First-principles data

Q: What does r²SCAN+rVV10 give for SiH3(NiPr2) on clean Si(100)-p(2×2) with buckled dimers (coverage 0.85 per nm², reacted: split into SiC6H16N (on Si) and H (on Si), 1 Si-H bond opened) (remark: this method missed its lab check; other products may be lower)?
A: The reactive adsorption energy relative to the gas-phase molecule (negative = exothermic) is -2.63 eV.

Q: What does HSE06-D3//r²SCAN+rVV10 give for SiF4 on trimethylsilylated α-cristobalite SiO2(101) (2.4 OSiMe3 and 2.4 OH per nm²) (coverage 0.61 per nm², reacted: split into SiCH3F3 (with CH3 from the surface, unbound) and F (on Si), 1 Si-F bond opened) (remark: not checked against measurements; one of several forms of this termination; other products may be lower)?
A: The reactive adsorption energy relative to the gas-phase molecule (negative = exothermic) is -0.92 eV.

Task: estimate the HSE06-D3//r²SCAN+rVV10 result for CO2(ads) on a-HfO2, OH site density 6.7 /nm² (coverage 0.84 per nm², reacted: CHO3 (with OH from the surface, on Hf)) (remark: not checked against measurements; one small patch, and a learned potential made the glass; other products may be lower).
Answer: reactive adsorption energy relative to the gas-phase molecule (negative = exothermic) -0.75 eV